Simulation summary

Calculations on gaseous Sc(MeCp)3 (name: tris(methylcyclopentadienyl)scandium) with ωB97M-V//ωB97X-D3(BJ) (remark: not checked against measurements) yield a vertical ionization energy of 6.77 eV, an adiabatic ionization energy of 6.62 eV, a vertical electron affinity of 0.27 eV, an adiabatic electron affinity of 0.57 eV and an anion vertical detachment energy of 0.59 eV. Calculations on gaseous ScBr2(NH2) (name: amidodibromoscandium) with r2SCAN-D4//ωB97X-D3(BJ) (remark: not checked against measurements) yield a vertical ionization energy of 9.72 eV, an adiabatic ionization energy of 9.09 eV, a vertical electron affinity of 1.05 eV, an adiabatic electron affinity of 1.26 eV and an anion vertical detachment energy of 1.45 eV. Calculations on gaseous CF2 (name: difluorocarbene) with ωB97M-V//ωB97X-D3(BJ) yield a vertical ionization energy of 12.22 eV, an adiabatic ionization energy of 11.40 eV and an adiabatic electron affinity of 0.15 eV. With r2SCAN-D4//ωB97X-D3(BJ), we obtain for gaseous IrCl(CO)2 (name: dicarbonylchloroiridium) (remark: not checked against measurements) a vertical ionization energy of 9.56 eV, an adiabatic ionization energy of 9.44 eV, a vertical electron affinity of 1.61 eV, an adiabatic electron affinity of 2.15 eV and an anion vertical detachment energy of 2.64 eV. With PBE0-D3(BJ)//ωB97X-D3(BJ), we obtain for gaseous Ge(O)Me (name: methyloxogermanium) (remark: not checked against measurements) a vertical ionization energy of 9.03 eV, an adiabatic ionization energy of 8.07 eV, a vertical electron affinity of 1.71 eV, an adiabatic electron affinity of 1.95 eV and an anion vertical detachment energy of 2.01 eV. Calculations on gaseous BOI (name: iodooxoboron) with r2SCAN-D4//ωB97X-D3(BJ) (remark: not checked against measurements) yield a vertical ionization energy of 10.80 eV, an adiabatic ionization energy of 10.79 eV, an adiabatic electron affinity of 0.90 eV and an anion vertical detachment energy of 2.47 eV. Calculations on gaseous MgCl(OH) (name: chloro(hydroxo)magnesium) with r2SCAN-D4//ωB97X-D3(BJ) (remark: not checked against measurements) yield a vertical ionization energy of 10.36 eV, an adiabatic ionization energy of 10.33 eV, a vertical electron affinity of 0.28 eV, an adiabatic electron affinity of 0.79 eV and an anion vertical detachment energy of 1.42 eV. Calculations on gaseous CHClBrI (name: bromochloroiodomethane) with r2SCAN-D4//ωB97X-D3(BJ) (remark: this method's mean absolute error is over its lab check's limit) yield a vertical ionization energy of 9.40 eV. Calculations on gaseous Si(vinyl)Cl (name: chloro(vinyl)silicon) with ωB97M-V//ωB97X-D3(BJ) (remark: not checked against measurements) yield a vertical ionization energy of 8.96 eV, an adiabatic ionization energy of 8.54 eV, a vertical electron affinity of 0.73 eV, an adiabatic electron affinity of 1.01 eV and an anion vertical detachment energy of 1.18 eV. Calculations on gaseous SnH2 (name: tin dihydride) with r2SCAN-D4//ωB97X-D3(BJ) (remark: not checked against measurements) yield a vertical ionization energy of 8.88 eV, an adiabatic ionization energy (the cation is in loosely held pieces) of 7.81 eV, a vertical electron affinity of 1.30 eV, an adiabatic electron affinity of 1.35 eV and an anion vertical detachment energy of 1.33 eV. Calculations on gaseous AlF3 (name: aluminium trifluoride) with CCSD(T)//ωB97X-D3(BJ) yield a vertical ionization energy of 15.48 eV and an adiabatic ionization energy of 14.57 eV. Calculations on gaseous Ni(dmamp)2 (name: bis(1-dimethylamino-2-methyl-2-propoxo)nickel) with PBE0-D3(BJ)//ωB97X-D3(BJ) (remark: not checked against measurements) yield a vertical ionization energy of 6.33 eV, an adiabatic ionization energy of 6.03 eV, an adiabatic electron affinity of 0.20 eV and an anion vertical detachment energy of 0.58 eV.